Computed values

BLYP predicts that HgBa2CuO4 (P4/mmm) (+3% biaxial strain in the (001) plane) has an average DOS within approximately ±0.2 eV of the Fermi level of 0.108 states/eV per atom, an elastic strain energy of 15.54 meV per atom and a ⟨σ∥⟩ (tension positive) of 4.004 GPa.
SevenNet-0 (machine-learned potential) predicts that TiCrC (P3m1) has a K0 of 126 GPa.
PET-OMAD-S (machine-learned potential) gives Pt7Sb (Fm-3m) a formation energy from the elements of -0.10 eV/atom.
PBE+D3(BJ) predicts that H2CdO2 (P-3m1) (-2.4% biaxial strain in the (0001) plane, other dimensions held) has an elastic strain energy of 6.875 meV per atom and a ⟨σ∥⟩ (tension positive) of -4.273 GPa.